{"formula": "the reaction HCOOH* + Cl* → HCOO* + HCl* on Rh(111)", "xc": "rev-vdW-DF2", "O-H distance in the transition state (breaking bond) [Å]": 2.61, "H-Cl distance in the transition state (forming bond) [Å]": 1.31, "magnitude of the transition state's imaginary frequency (rigid slab) [cm-1]": 54, "net Bader charge on the adsorbate in the transition state [e]": -0.52, "zero-point correction to the forward barrier [eV]": -0.10}
{"formula": "surface reaction CH3OH(ads) → CH3O(ads) + H(ads) on Ru(0001) precovered with 1.3 ethylcyclopentadienyl groups per nm²", "case": "1.59 nm² cell", "xc": "rev-vdW-DF2", "O-H distance in the transition state (breaking bond) [Å]": 1.41, "magnitude of the transition state's imaginary frequency (rigid slab) [cm-1]": 1115, "net Bader charge on the adsorbate in the transition state [e]": -0.39, "zero-point correction to the forward barrier [eV]": -0.23}
{"formula": "CH3OH_ads → CH3O_ads + H_ads on silicon-terminated NbSi2(10-12)", "xc": "rev-vdW-DF2", "O-H distance in the transition state (breaking bond) [Å]": 1.25, "magnitude of the transition state's imaginary frequency (rigid slab) [cm-1]": 1188, "net Bader charge on the adsorbate in the transition state [e]": -0.45, "zero-point correction to the forward barrier [eV]": -0.19}
{"formula": "H2O* + Cl* → HCl* + OH* on Si-terminated RhSi(011) (MnP-type, b < a < c)", "xc": "rev-vdW-DF2", "O-H distance in the transition state (breaking bond) [Å]": 1.23, "H-Cl distance in the transition state (forming bond) [Å]": 1.56, "magnitude of the transition state's imaginary frequency (rigid slab) [cm-1]": 306, "net Bader charge on the adsorbate in the transition state [e]": -0.74, "zero-point correction to the forward barrier [eV]": -0.12}
{"formula": "the reaction OH* → H* + O* on W(110)", "xc": "rev-vdW-DF2", "O-H distance in the transition state (breaking bond) [Å]": 1.16, "magnitude of the transition state's imaginary frequency (rigid slab) [cm-1]": 1047, "net Bader charge on the adsorbate in the transition state [e]": -0.86, "zero-point correction to the forward barrier [eV]": -0.17}
{"formula": "the reaction CHOH* → HCO* + H* on N/Ti-terminated TiN(100)", "xc": "rev-vdW-DF2", "O-H distance in the transition state (breaking bond) [Å]": 1.25, "magnitude of the transition state's imaginary frequency (rigid slab) [cm-1]": 1311, "net Bader charge on the adsorbate in the transition state [e]": -0.14, "zero-point correction to the forward barrier [eV]": -0.13}
{"formula": "the reaction HCOOH* → HCOO* + H* on Mo(110) precovered with 10.7 O per nm²", "case": "1.12 nm² cell", "xc": "rev-vdW-DF2", "remark": "the layer has a lower arrangement that the search missed; counts from the reactant's rearranged layer; the top may be too high, as its layer is in a higher form than the reactant's", "O-H distance in the transition state (breaking bond) [Å]": 1.33, "magnitude of the transition state's imaginary frequency (rigid slab) [cm-1]": 1150, "net Bader charge on the adsorbate in the transition state [e]": -0.39, "zero-point correction to the forward barrier [eV]": -0.16}
{"formula": "*OH → *H + *O on Ir(111), O precoverage 9.7 atoms/nm²", "case": "1.03 nm² cell", "xc": "rev-vdW-DF2", "remark": "the barrier may be too high, as the path starts above the reactants' lowest state; the layer rearranges into a higher form than its reference, and a lower one may exist; the search may have missed a lower arrangement of the layer", "O-H distance in the transition state (breaking bond) [Å]": 1.60, "magnitude of the transition state's imaginary frequency (rigid slab) [cm-1]": 575, "net Bader charge on the adsorbate in the transition state [e]": -0.54, "zero-point correction to the forward barrier [eV]": -0.13}
{"formula": "COH* -> CO* + H* on δ-Ni2Si(100) with Ni termination, in the b < a < c setting", "xc": "rev-vdW-DF2", "O-H distance in the transition state (breaking bond) [Å]": 1.18, "magnitude of the transition state's imaginary frequency (rigid slab) [cm-1]": 1154, "net Bader charge on the adsorbate in the transition state [e]": -0.29, "zero-point correction to the forward barrier [eV]": -0.19}
{"formula": "the reaction COH* → CO* + H* on Co(0001)", "xc": "rev-vdW-DF2", "O-H distance in the transition state (breaking bond) [Å]": 1.31, "magnitude of the transition state's imaginary frequency (rigid slab) [cm-1]": 1530, "net Bader charge on the adsorbate in the transition state [e]": -0.50, "zero-point correction to the forward barrier [eV]": -0.18}
{"formula": "COOH(a) → CO2(a) + H(a) on the Ni(111) facet", "xc": "rev-vdW-DF2", "O-H distance in the transition state (breaking bond) [Å]": 1.42, "magnitude of the transition state's imaginary frequency (rigid slab) [cm-1]": 1402, "net Bader charge on the adsorbate in the transition state [e]": -0.49, "zero-point correction to the forward barrier [eV]": -0.23}
{"formula": "surface reaction Mo(OH)(ads) → MoO(ads) + H(ads) on the Mo/N-terminated (001) plane of β-Mo2N", "xc": "rev-vdW-DF2", "O-H distance in the transition state (breaking bond) [Å]": 1.33, "magnitude of the transition state's imaginary frequency (rigid slab) [cm-1]": 1277, "net Bader charge on the adsorbate in the transition state [e]": -0.11, "zero-point correction to the forward barrier [eV]": -0.09}
{"formula": "H2O_ads → OH_ads + H_ads on silicon-terminated CoSi2(111)", "xc": "rev-vdW-DF2", "O-H distance in the transition state (breaking bond) [Å]": 1.28, "magnitude of the transition state's imaginary frequency (rigid slab) [cm-1]": 1228, "net Bader charge on the adsorbate in the transition state [e]": -0.40, "zero-point correction to the forward barrier [eV]": -0.18}
{"formula": "surface reaction CHOH(ads) → HCO(ads) + H(ads) on ScSi(010) with mixed Sc/Si termination (c < a < b)", "xc": "rev-vdW-DF2", "remark": "the program warned about an electronic state", "O-H distance in the transition state (breaking bond) [Å]": 1.22, "magnitude of the transition state's imaginary frequency (rigid slab) [cm-1]": 1063, "net Bader charge on the adsorbate in the transition state [e]": -1.20, "zero-point correction to the forward barrier [eV]": -0.22}
{"formula": "hydrogen transfer step MeC(NiPr)2* + CH3CH2OH* → MeC(NiPr)(NHiPr)* + CH3CH2O* on Cu(111)", "case": "HiPr-amd: N,N'-diisopropylacetamidine, iPr-amd: N,N'-diisopropylacetamidinate", "xc": "rev-vdW-DF2", "O-H distance in the transition state (breaking bond) [Å]": 1.21, "N-H distance in the transition state (forming bond) [Å]": 1.29, "magnitude of the transition state's imaginary frequency (rigid slab) [cm-1]": 721, "net Bader charge on the adsorbate in the transition state [e]": -0.54, "zero-point correction to the forward barrier [eV]": -0.10}